amorphous InGaZnO4 (cooled at 3 K/ps), In atom (with a share of the trapped electrons; neighbours O at 2.11, 2.12, 2.22 and 2.41 Å; nearest metal In at 2.88 Å; 4.34 Å from the defect) at interstitial H (charge -1; as a hydroxyl; nearest metals Ga at 2.5 Å, Zn at 2.5 Å, In at 2.6 Å, In at 2.6 Å and Zn at 3.3 Å) | r²SCAN (remark: not checked against measurements; a learned potential made the glass; it may ionize in a larger cell; metals trap two of the electrons, and in HSE06 such forms are almost never as stable as charge +1; without the cell's charged background, about 0.2 eV higher per unit of positive charge; with the core hole its sign may differ) | initial-state chemical shift of the In 1s binding energy from its mean in the defect-free film -0.22 eV | initial-state ΔBE(In 1s) vs. the same atom without the defect -0.13 eV